{"compound": "Al_Si at the Σ3 (111)[1-10] STGB in fluorite-structured NiSi2", "system": "substituting on the most open Si site, one solute atom per 0.88 nm²", "method": "r²SCAN", "remark": "not checked against measurements", "energy of the segregated solute minus that of the solute on a substitutional site in bulk NiSi2 [eV]": 1.01}